crystal  space group  case  method  result
In8Sn  I4/mmm  (110) surface, 13.6 Å film  GGA-PBEsol  work function 4.08 eV
tetragonal Ga3 Ta5  I4/mcm  (100) surface, slab thickness = 10.2 Å  HSE  computed band gap 0.00 eV